Computed values

crystal & space group & case & theory & elastic strain energy [meV atom⁻¹] & σ (uniaxial, tension positive) [GPa] \\
\hline
LiNbO2 & P6_3/mmc, hexagonal & +3% uniaxial strain along [11-20] & PET-MAD-S 1.6+D3(BJ) (machine-learned potential) & 8.752 & 9.768 \\